We ran r²SCAN+rVV10 on Mg3In2S6 (P3m1) and found that its stiffness coefficient c$_{11}$ is 81.7 GPa, its stiffness coefficient c$_{12}$ is 53.3 GPa, its stiffness coefficient c$_{13}$ is 58.1 GPa, its stiffness coefficient c$_{33}$ is 80.4 GPa, its stiffness coefficient c$_{44}$ is 17.8 GPa and its stiffness coefficient c$_{14}$ is 1.4 GPa.